According to r²SCAN, Sr(AsF$_3$)(AsF$_6$)$_2$ (space group P2$_1$2$_1$2$_1$) has a theoretical smallest valence-to-conduction band separation at the same k-point of 6.28 eV.

At the r²SCAN level, Sm$_2$Zn$_6$Ge$_3$ (space group P$\bar{6}$2m) shows an imaginary dielectric function ε$_2$ (interband only) at 3 eV of 22 and an imaginary dielectric function ε$_2$ (interband only) at 5 eV of 8.3.

According to r²SCAN, YScCu$_4$ (space group Immm) has a dip position in the reflection spectrum of 490 nm and a reflectance at the dip of 39 %.

According to r²SCAN, Cr(Se2O5)(SeO4) (space group Cc) has a hole eff. mass (17° from c) of 4.2 m_e, a hole eff. mass (17° from bc-plane normal) of 8.3 m_e and a hole effective mass along [010] of 12 m_e.

At the r2SCAN+rVV10 shifted to the HSE06 gap level, Tb$_7$CoI$_{12}$ (space group R$\bar{3}$) shows a n$_{⊥c}$ (λ = 589 nm) of 1.99 and a refractive index n$_c$ at 589 nm of 2.44.

According to r²SCAN, TiVAl$_6$ (space group P4/mmm) has a mean Bader charge on titanium atoms of 0.88 e, a mean Bader charge on vanadium atoms of 0.04 e and a mean Bader charge on aluminum atoms of -0.15 e.

According to r²SCAN, TaCrFe4 (space group P-3m1) has a principal EFG component V$_{zz}$ at the Ta site of 7.01 ×10²¹ V/m², an asymmetry parameter of the electric field gradient at Ta of 0.00, a modulus of the tantalum nuclear quadrupole coupling e²Qq/h of 537 MHz, a highest pure quadrupole resonance frequency of tantalum of 115 MHz, a principal EFG component V$_{zz}$ at the Cr site of -1.05 ×10²¹ V/m² and an asymmetry parameter of the electric field gradient at Cr of 0.00.

At the r2SCAN+U level, Ba$_2$CoB$_6$O$_{12}$ (space group R$\bar{3}$) shows a μ_0M_s of 0.15 T.

According to GW (G₀W₀@r2SCAN), InPO$_4$·H$_2$O (space group P$\bar{1}$) has a theoretical smallest valence-to-conduction band separation at the same k-point of 7.02 eV, a Z factor at the valence band edge of 0.80, a quasiparticle residue at the bottom of the conduction band of 0.86, a theoretical fundamental gap including spin–orbit effects of 6.87 eV and a theoretical smallest same-k valence-to-conduction gap with SOC of 7.02 eV.

According to r²SCAN, PdPt2Zn (space group Cmmm) has a B$_0$ of 216 GPa.

According to r²SCAN, Y$_2$ScAgC (space group P4/mmm) has a colour parameter L* of 70, a colour parameter a* of -3, a color parameter b* of -3 and a chroma in the CIE L*a*b* colour space of 4.

According to r2SCAN shifted to the HSE06 gap+SOC, Sr2Zn2O2TeSe (space group P3m1) has a n$_{⊥c}$ (λ = 589 nm) of 2.46 and a refractive index n$_c$ at 589 nm of 2.23.

According to r2SCAN+rVV10, Ca$_2$La$_4$As$_3$N$_2$ (space group I4/mmm) has a number of 4p electrons per arsenic atom in filled states of 4.2, an occupied As 4p band center relative to the Fermi level of -2.37 eV, a number of 2p electrons per nitrogen atom in filled states of 4.0 and an occupied N 2p band center relative to the Fermi level of -2.78 eV.

At the HSE06 level, RbAgInBr$_6$ (space group C2) shows a highest Ag on-site moment magnitude within atom-centered spheres of 0.33 μ_B and a highest Br on-site moment magnitude within atom-centered spheres of 0.14 μ_B.

According to r2SCAN+SOC, P2Se2O9 (space group Cc) has a valence-band spin splitting of 0.00 meV, a conduction-band spin splitting Δ$_c$ of 4 meV and a conduction band spin splitting parameter α$_c$ of 0.07 eV Å.

At the r²SCAN level, TaPdPt$_4$ (space group C2/m) shows an imaginary dielectric function ε$_2$ (interband only) at 0.5 eV of 70, an imaginary dielectric function ε$_2$ (interband only) at 0.75 eV of 50, an imaginary dielectric function ε$_2$ (interband only) at 1 eV of 39, an imaginary dielectric function ε$_2$ (interband only) at 1.25 eV of 34, an imaginary dielectric function ε$_2$ (interband only) at 1.5 eV of 31 and an imaginary dielectric function ε$_2$ (interband only) at 2 eV of 32.

According to r2SCAN+rVV10, Y$_4$PtTe$_3$ (space group Cmmm) has a number of 4d electrons per yttrium atom in filled states of 2.1, an occupied Y 4d band center relative to the Fermi level of -2.89 eV, a number of 5d electrons per platinum atom in filled states of 8.9, an occupied Pt 5d band center relative to the Fermi level of -3.65 eV, a number of 5s electrons per tellurium atom in filled states of 1.6 and an occupied Te 5s band center relative to the Fermi level of -12.37 eV.

According to r2SCAN+rVV10, La2NIBr2 (space group C2/m) has a number of 5d electrons per lanthanum atom in filled states of 1.6, a La 5d-band center vs. VBM (occupied states) of -2.02 eV, a number of 4f electrons per lanthanum atom in filled states of 0.2, a La 4f-band center vs. VBM (occupied states) of -1.05 eV, a number of 2p electrons per nitrogen atom in filled states of 3.9 and a N 2p-band center vs. VBM (occupied states) of -0.77 eV.

At the r²SCAN level, VRhIr (space group Cmcm) shows a dip position in the reflection spectrum of 720 nm and a reflectance at the dip of 66 %.

According to r2SCAN+rVV10, Cs2TiI2Cl4 (space group No. 139) has a mean Bader atomic volume of cesium of 37.5 Å³, a mean Bader atomic volume of titanium of 8.9 Å³, a mean Bader atomic volume of iodine of 45.5 Å³ and a mean Bader atomic volume of chlorine of 31.3 Å³.

At the r²SCAN level, Y2Pd3Ga5 (space group Cmc21) shows a g(E$_F$) of 0.38 per eV per atom.

According to r2SCAN+rVV10, KTbSiS4 (space group P21) has a d$_{NN}$(Si–S) of 2.09 angstrom, a d$_{NN}$(Tb–S) of 2.78 angstrom and a d$_{NN}$(K–S) of 3.17 angstrom.

According to r2SCAN+rVV10, TaOSe (space group P2$_1$/c) has a hole effective mass at 2° from the c* axis of 0.66 m_e, a hole effective mass along [010] of 1.8 m_e and a m$_h$ at 2° to [100] of 3.7 m_e.

At the r²SCAN level, Sr2Ca2Ga3 (space group C2/m) shows a g(E$_F$) of 0.59 per eV per atom.